DFT results

Sr8Fe8O23 in I4/mmm by r²SCAN+U => calculated density 5.47 g/cc, formation energy ΔE_cp relative to the most competing phases 2 meV per atom, D(E_F) 0.07 per eV per atom
CuAlP2S6 in R3 by r²SCAN+rVV10 => highest longitudinal piezoelectric stress constant 0.19 C/m², highest longitudinal piezoelectric charge constant 4.0 pC/N, g_33,max 66.4 mV m/N, highest piezoelectric charge constant in shear 7.8 pC/N, hydrostatic piezoelectric coefficient d_h 2.2 pC/N, maximum thickness-extensional electromechanical coupling k_t² 0.7 %